Calculated properties

r²SCAN predicts that the (001) surface of BaZnCl4 [Pbcn] (10.2 Å film) has an E_vac − E_VBM of 8.1 eV.
r²SCAN+rVV10 predicts that a (001)-oriented surface of tin germanide (SnGe2) [C2/m, No. 12] (H-capped slab of thickness 8.2 Å) has an E_vac − E_VBM of 4.4 eV.
DFT-LDA predicts that the (0001) surface of Bi2Se3 [R-3c] (13.0 Å film) has an E_vac − E_VBM of 5.1 eV.
r²SCAN+SOC predicts that a (001)-oriented surface of radium palladium oxide (Ra2PdO3) [Immm, No. 71] (slab thickness = 20.2 Å) has an E_vac − E_VBM of 2.0 eV.
HSE gives the (100) orthorhombic gadolinium chromite surface (slab thickness = 11.0 Å) (remark: not the ground state) an E_vac − E_VBM of 5.8 eV.
GGA-PBEsol predicts that a (001)-oriented surface of barium copper hafnium selenide (BaCu2HfSe4) [I222, No. 23] (slab thickness = 4.2 Å) has an E_vac − E_VBM of 5.4 eV.
PBEsol+D3(BJ) gives a sheet of Li2SeI6 [R-3] (2 layers) an E_vac − E_VBM of 6.2 eV.
N12 gives a (110)-oriented surface of rubidium sodium iodide (RbNa4I5) [C2/m, No. 12] (slab thickness = 8.8 Å) an E_vac − E_VBM of 5.5 eV.
GGA-PBEsol predicts that the (100) surface of Si2GeSn [Ama2] (12.1 Å film, hydrogen-capped) has an E_vac − E_VBM of 4.4 eV.
DFT-LDA predicts that the (11-20) Cd3Mg2SeTe4 surface [R3m, No. 160] (slab thickness = 9.0 Å) has an E_vac − E_VBM of 5.7 eV.
HSE predicts that the (100) surface of GdAlO3 perovskite [Pnma] (5.3 Å film) has an E_vac − E_VBM of 6.5 eV.
r²SCAN predicts that the (100) surface of CsAg3Se2 [C2/m] (15.2 Å film) has an E_vac − E_VBM of 3.9 eV.
r²SCAN predicts that the (001) surface of Pb2SeO4F2 [C2/c] (8.3 Å film) has an E_vac − E_VBM of 6.5 eV.
HSE03 gives a (111)-oriented surface of palladium thallium chloride (PdTl2Cl6) [Fm-3m, No. 225] (slab thickness = 11.2 Å) an E_vac − E_VBM of 7.7 eV.
TASK gives the (110) surface of CsAuC2 [P4/mmm] (16.7 Å film) an E_vac − E_VBM of 4.3 eV.
vdW-DF-C09 predicts that a 2D sheet of tantalum vanadium molybdenum oxide (TaVMo2O11) [R3m, No. 160] (layer number N = 1) (remark: doubtful) has an E_vac − E_VBM of 8.5 eV.
HSE12s predicts that the (010) BrF2HgRb surface [P21/m, No. 11] (slab thickness = 9.7 Å) has an E_vac − E_VBM of 7.4 eV.
DFT-LDA gives a 2D sheet of hafnium disulphide [R-3m, No. 166] (2-layer-thick film) an E_vac − E_VBM of 6.5 eV.
TASK predicts that a (100)-oriented surface of magnesium zinc oxide (Mg2ZnO3) [Cmc21, No. 36] (slab thickness = 14.7 Å) has an E_vac − E_VBM of 5.3 eV.
EV93 predicts that a (110)-oriented surface of calcium platinum arsenide (CaPtAs) [Pmc21, No. 26] (slab thickness = 11.7 Å) has an E_vac − E_VBM of 3.4 eV.
r²SCAN+D3(BJ) gives a 2D sheet of At2Cd [R-3m, No. 166] (3-layer-thick film) an E_vac − E_VBM of 6.0 eV.
HISS predicts that the (010) MgPb3S3Se surface [Cm, No. 8] (slab thickness = 6.1 Å) has an E_vac − E_VBM of 5.2 eV.
r²SCAN predicts that a (11-20)-oriented surface of cadmium indium oxide (Cd2In2O5) [R3m, No. 160] (slab thickness = 3.5 Å) has an E_vac − E_VBM of 6.0 eV.
HSE gives the (001) orthorhombic perovskite barium hafnium sulfide surface (slab thickness = 10.4 Å) (remark: doubtful: the cells may differ in a second way, such as a distortion that only some of them made, so their differences needn't come from the stated change) an E_vac − E_VBM of 6.4 eV.